Simulation summary

crystal & system & functional & remark & result \\
\hline
amorphous Si$_3$N$_4$ surface with 4.3 NH$_2$ nm⁻² and 4.3 NH nm⁻² & reaction N-H* + Hf(NMe2)4 → N-Hf(NMe2)3* + HNMe2 (Hf(NMe2)4 = tetrakis(dimethylamido)hafnium) at a full inhibitor layer of butylamine (bound by BuNH2 → C4H11N*; 1.7 per nm²), less one molecule per cell,, 1.16 nm² supercell & ωB97M-V//r2SCAN+rVV10 & not checked against measurements; its edge-sharing tetrahedra may be unusually reactive; one patch of a glass that a learned potential made; the slab has a lower form & transition-state energy (relative to the separated reactants) -1.30 eV; activation barrier (from the adsorbed state) 0.49 eV; shift of the transition-state energy by the inhibitor (inhibited less uninhibited surface, each at its best site) -0.31 eV; reaction energy (from the separated reactants to the adsorbed products) -1.37 eV; reaction energy (from the separated reactants to the separated products) -1.55 eV \\
TiN(111) ending in a complete oxygen layer at the would-be nitrogen sites, with every third O atom bonded to H & reaction O-H* + Hf(NMe2)4 → O-Hf(NMe2)3* + HNMe2 (Hf(NMe2)4 = tetrakis(dimethylamido)hafnium) at a full inhibitor layer of trimethoxy(propyl)silane (bound by Si(nPr)(OMe)3 + H* → SiC5H13O2* + CH4O; 1.8 per nm²), 1.62 nm² supercell & r2SCAN+rVV10 & not checked against measurements; an unconfirmed saddle & transition-state energy (relative to the separated reactants) 1.52 eV; activation barrier (from the adsorbed state) 2.51 eV \\
clean Mo(110) & reaction Ru(C6H6)(chd) → C12H13Ru* + H* (by C-H scission; Ru(C6H6)(chd) = (benzene)(1,3-cyclohexadiene)ruthenium), 1.12 nm² supercell & rev-vdW-DF2//r2SCAN+rVV10 & r2SCAN+rVV10 missed its lab check on barriers & transition-state energy (relative to the separated reactants) -3.27 eV \\
amorphous SiO2 with 4.1 OH per nm² & reaction O-H* + MoOCl4 → O-MoOCl3* + HCl at a full inhibitor layer of (dimethylamino)trimethylsilane (bound by SiMe3(NMe2) + H* → SiC3H9* + C2H7N; 2.8 per nm²), less one molecule per cell,, 1.45 nm² cell & HSE06-D3(BJ)//r2SCAN+rVV10 & not checked against measurements; one patch of a glass that a learned potential made; the slab has a lower form & transition-state energy (relative to the separated reactants) 0.30 eV; activation barrier (from the adsorbed state) 1.05 eV; shift of the transition-state energy by the inhibitor (inhibited less uninhibited surface, each at its best site) 0.71 eV; reaction energy (from the separated reactants to the adsorbed products) -0.19 eV; reaction energy (from the separated reactants to the separated products) 0.07 eV \\
amorphous Al$_2$O$_3$ surface bearing 7.2 OH groups per nm² & reaction Mo(CO)6 → Mo(CO)5* + CO at a full inhibitor layer of (dimethylamino)trimethylsilane (bound by SiMe3(NMe2) + H* → SiC3H9* + C2H7N; 2.7 per nm²), less one molecule per cell,, 1.11 nm² supercell & HSE06-D3(BJ)//r2SCAN+rVV10 & not checked against measurements; one patch of a glass that a learned potential made; the slab has a lower form & transition-state energy (relative to the separated reactants) 0.54 eV; activation barrier (from the adsorbed state) 1.29 eV; reaction energy (from the separated reactants to the adsorbed products) -0.31 eV; reaction energy (from the separated reactants to the separated products) 0.02 eV \\
clean Ru(0001) & reaction [C4H7O]* + HfCp(NMe2)3 → NMe2* + [C4H7O]Hf(C5H5)(NMe2)2* (HfCp(NMe2)3 = (cyclopentadienyl)tris(dimethylamido)hafnium) at a full inhibitor layer of butanal (bound by butanal → C4H7O* + ½ H2; 3.8 per nm²), less one molecule per cell,, 1.57 nm² supercell & optB88-vdW//r2SCAN+rVV10 & not checked against measurements; from a constrained structure, not a true saddle & transition-state energy (relative to the separated reactants) 0.01 eV; activation barrier (from the adsorbed state) 1.15 eV \\
clean W(110) & reaction Hf(NMe2)4 → C8H23HfN4* + H* (by C-H scission; Hf(NMe2)4 = tetrakis(dimethylamido)hafnium) at a full inhibitor layer of aniline (bound by aniline → C6H6N* + ½ H2; 2.0 per nm²), less one molecule per cell,, 1.48 nm² supercell & rev-vdW-DF2//r2SCAN+rVV10 & not checked against measurements; an unconfirmed saddle & transition-state energy (relative to the separated reactants) -1.64 eV; activation barrier (from the adsorbed state) 0.39 eV; shift of the transition-state energy by the inhibitor (inhibited less uninhibited surface, each at its best site) 1.40 eV \\
Ru(0001) surface covered by disordered RuO$_2$ with 3.8 OH/nm² (Ru native-oxide model) & reaction [C4H12NSi]* + Ru(tmm)(CO)3 → [C4H12NSi]Ru(tmm)(CO)2* + CO (Ru(tmm)(CO)3 = tricarbonyl(trimethylenemethane)ruthenium) at a full inhibitor layer of bis(dimethylamino)dimethylsilane (bound by SiMe2(NMe2)2 + H* → SiC4H12N* + C2H7N; 1.9 per nm²), 1.57 nm² supercell & r2SCAN+rVV10 & not checked against measurements; an unconfirmed saddle; one patch of a glass that a learned potential made & transition-state energy (relative to the separated reactants) 1.49 eV; activation barrier (from the adsorbed state) 2.16 eV \\